DFT results

Task: estimate the LDA result for the NbC/(AlN)_11/GaN structure at ε = −2.4% with In in atomic plane 3 of the channel (remark: planes in order from the GaN).
Answer: sheet density 17.7 10¹²/cm², average barrier height 2.29 eV, buckling height of the least buckled nitride plane 0.59 Å, 2DEG depth 5.63 Å and subband spacing 1.21 eV

Task: estimate the PBEsol result for the TiN/(AlN)_11/GaN structure at ε = +0% with In in atomic plane 4 of the channel (remark: planes in order from the GaN).
Answer: sheet density 25.9 10¹²/cm², average barrier height 1.78 eV, buckling height of the least buckled nitride plane 0.56 Å, 2DEG depth 7.57 Å and subband spacing 1.00 eV